[r2SCAN on HSE06 geometries] monoclinic HfO₂, Y_Hf-Mg_Hf pair, charge 0, spin 1/2, about C1 symmetry, nucleus: Mg with 6 O at 1.98 to 2.30 Å, part of the defect, 2.3 Å from the atom with the most spin: Voronoi spin population of the atom = 0.001 electrons
[r2SCAN+rVV10] a-SiO₂ terminated by OH at an areal density of 4.1 nm⁻², band of the bend of OH bonded to Si (mixed with the motion of the slab's own bonds; the higher in wavenumber of 2 such; one mode per cell) at the reacting site before the step O-H* + Si(nPr)Cl3 → O-Si(nPr)Cl2* + HCl, lateral cell size 1.5 nm² (remark: one small patch, and a learned potential made the glass; less sure, as it couples to atoms that were held): band composition (share of the assigned motion) = 66 %